| formula | symmetry | theory | remark | result | expt. |
|---|---|---|---|---|---|
| Cu2Nd4O7 | C2/m | r²SCAN | 4f moments left out | total magnetic moment per atom 0.00 μ_B/atom | - |
| In2GeTe | I-42d | r²SCAN | no self-trapped carrier was found | energy gain upon hole self-trapping 0.00 eV | - |
| ZnSe | - | r2SCAN+rVV10 | - | formation enthalpy -0.82 eV per atom | formation enthalpy = -163 kJ/mol (298 K) |
| (10-14) SnLa2As surface | R-3m | r²SCAN | on (10−14) | dissociative adsorption barrier of gas-phase H2 (r2SCAN) 0 eV | - |
| Rh3Ru2FeTi2B2 | Pbam | r²SCAN | - | cell volume per atom 12.5 Å³/atom | - |
| (010) CdCu2GeTe3S surface | Cm | r²SCAN | - | r2SCAN E_ads(H2, molecular) -0.08 eV | - |
| (001) Pb3O2Br2 surface | C2/m | r²SCAN | on (001), N next to Pb, H to O | dissociative adsorption barrier of gas-phase NH3 (r2SCAN) 1.07 eV; NH3 dissociation barrier relative to the adsorbed molecule at the r2SCAN level 1.36 eV; ETS for NH3 dissociation in r2SCAN 1.066 eV; dissociative chemisorption energy of NH3 with fragments on neighbouring sites at the r²SCAN level 1.05 eV | - |
| Nb7Co6 | R-3m | r²SCAN | - | maximum magnetic moment on an individual atom 1.16 μB; net magnetization 0.00 T; magnitude of the spin polarization at the Fermi level 0.00 %; ferromagnetic stabilization energy relative to the lowest competing magnetic order -15 meV per magnetic atom | - |